Simulation summary

Task: estimate the DFT (r2SCAN) result for the Si vacancy on Si-terminated fluorite CoSi2(311) (ideal cut, lowest-energy termination) (remark: not checked against measurements; a lower path may exist; this ideal face wouldn't be stable in equilibrium).
Answer: absolute value of the imaginary vibrational frequency at the transition state, across [0-11] 4.9 THz